{"compound": "Pt on Si's site near the interface of pseudomorphic Si0.75Ge0.25 on Si(001)", "system": "2.1 Å deep in Si0.75Ge0.25, measured from interface 1, 4-fold coordinated by Si", "method": "DFT (r2SCAN)", "remark": "one site in one model; one charge is only metastable", "defect transition level (+1/0) above E_V of Si0.75Ge0.25 [eV]": -0.06, "defect transition level (-1/-2) above E_V of Si0.75Ge0.25 [eV]": 0.70}